Compound	Symmetry	System	Theory	Remark	Result
GaN	P63mc	interstitial Ni at the threading edge (a-type) dislocation, Burgers vector 1/3⟨11-20⟩, line along [0001], glide plane (1-100), core structure: 8 ring, one defect per 10.4 Å of line	r2SCAN	not checked against measurements; an electronic state is unsure	+1/0 charge-state transition energy at the dislocation core, referenced to the bulk valence band edge 1.20 eV; 0/-1 charge-state transition energy at the dislocation core, referenced to the bulk valence band edge 1.79 eV; bulk defect level (+2/+1) above Ev 0.76 eV; bulk defect level (+1/0) above Ev 1.49 eV
HfSi2	Cmcm	free-standing 0.73 nm thick (001) film, 4 atomic layers, 300 K, current along [100]	PBEsol + non-self-consistent spin-orbit coupling on rescaled r²SCAN geometries	not checked against measurements	ballistic conductance divided by width (Gb/W) 4.06 G₀/nm; G_ballistic/A 0.434 ×10¹⁵ S/m²; ballistic conductance per unit area relative to bulk 1.18; (σ/τ)/(σ/τ)_bulk at equal constant τ 0.902